Computed values

Calculations on interstitial N in β-Ga2O3 (C2/m) (charge +1, spin 1, about Cs symmetry, nucleus: O with 3 Ga at 1.84 to 1.92 Å, 2.69 Å from the atom with the most spin, mean of 2 alike) with HSE06 yield a smallest-magnitude principal value of the ¹⁷O hyperfine tensor of -6.95 MHz, a ¹⁷O principal hyperfine coupling constant (middle by magnitude) of -7.53 MHz, an oxygen-17 hyperfine interaction tensor eigenvalue farthest from zero of -14.2 MHz and a core-polarisation term of the isotropic ¹⁷O HFCC of 1.75 MHz.
With rev-vdW-DF2, we obtain for a 5-layer stack of WSe2 in AbA CaC AcA BaB AbA stacking (sites lettered from the bottom, anions in capitals) (remark: not checked against measurements) a lattice parameter fixed to that of the isolated monolayer of 3.299 angstrom, an interlayer binding energy Eb per interface of 22.79 meV Å⁻², a potential step (top vacuum minus bottom vacuum) of 106.4 mV and an out-of-plane polarization P_2D (positive upward) of 0.942 pC/m.
With RPBE//rev-vdW-DF2, we obtain for rhombohedral NiO (nickel oxide) (R-3m) (remark: open d shells are described poorly without a U; only collinear orders in a small cell were searched) a net magnetisation per formula unit of 0.00 Bohr magnetons and a largest atomic magnetic moment of 1.38 Bohr magnetons. In the lab, NiO (R-3m) shows an ordered moment of 2 μB (rhombohedral, for Ni, neutron diffraction).
With r2SCAN+rVV10, we obtain for the rock-salt phase of MgO ((001) film at +2% biaxial strain, space group I4/mmm) (remark: not checked against measurements) an elastic strain energy relative to the stress-free state of 15.7 meV per formula unit and an average in-plane normal stress (positive in tension) of 6.5 GPa.